Simulation summary

Within Stillinger-Weber (force field), Hg4S3Se [Pmn21] is found to have an atomic volume of 25.8 Å3/atom.

Within rSCAN, ordered In0.5Al0.5P0.25Sb0.25As0.5 [No. 35] is found to have an atomic volume of 26.3 Å3/atom.

GaBN2 [No. 156] was studied in LAK, where its atomic volume equals 8.9 Å3/atom.

Cu2ZnGeSe3Te [No. 8] was studied in PET-MAD-S 1.6 (machine-learned potential), where its atomic volume equals 23.1 Å3/atom.

ordered SnCd3Te0.5S0.5Se3 [No. 38] was studied in r²SCAN, where its atomic volume equals 24.3 Å3/atom.

Within r²SCAN, HfTi2Al4 [I4/mmm] is found to have an atomic volume of 16.9 Å3/atom.

Within r²SCAN, Ba2Sr6Au [Fm-3m] is found to have an atomic volume of 53.8 Å3/atom.

the molybdenum selenide MoSe3 [No. 63] was studied in BEEF-vdW, where its atomic volume equals 26.3 Å3/atom.

MgAg3ZnGa intermetallic [No. 11] was studied in PBEsol, where its atomic volume equals 16.6 Å3/atom.

Within PBEsol, the calcium indium telluride CaIn2Te4 [No. 97] is found to have an atomic volume of 32.6 Å3/atom.

Within PBEsol, ScTiCu4Al2 intermetallic [No. 141] is found to have an atomic volume of 13.8 Å3/atom.

Within PET-MAD-S 1.6+D3(BJ) (machine-learned potential), Ga6AsP5 [No. 146] is found to have an atomic volume of 20.3 Å3/atom.

Within PBEsol, the molybdenum nickel silicide MoNi2Si2 [No. 127] is found to have an atomic volume of 11.8 Å3/atom.

Within r2SCAN+D3(BJ), BiSb3Se4Te2 [No. 8] is found to have an atomic volume of 29.5 Å3/atom.

TlInTe [Cmc21] was studied in PET-OMAD-S (machine-learned potential), where its atomic volume equals 32.1 Å3/atom.

HfCo2Ni2Ga3 intermetallic [No. 115] was studied in MACE-MPA-0 (machine-learned potential) (remark: doubtful: it relaxed to a cell whose proportions differ from the given one's by over 8%), where its atomic volume equals 13.0 Å3/atom.

the yttrium silver sulfide YAgS2 [No. 156] was studied in r²SCAN, where its atomic volume equals 23.4 Å3/atom.

In2SiSTe2 [No. 42] was studied in PBEsol, where its atomic volume equals 27.4 Å3/atom.

CoZn8 intermetallic [No. 189] was studied in PBEsol, where its atomic volume equals 13.6 Å3/atom.

Pt3Ni5 intermetallic [No. 65] was studied in PBEsol, where its atomic volume equals 12.3 Å3/atom.

Within r2SCAN+rVV10, Ba2RhNi intermetallic [No. 160] is found to have an atomic volume of 33.0 Å3/atom.

Sc4SiPS2 [No. 119] was studied in PBEsol, where its atomic volume equals 18.0 Å3/atom.

MgCu2SiS3Se [No. 8] was studied in PBEsol, where its atomic volume equals 19.1 Å3/atom.

ordered Hf0.8Ti0.2Zn [No. 123] was studied in r²SCAN, where its atomic volume equals 17.1 Å3/atom.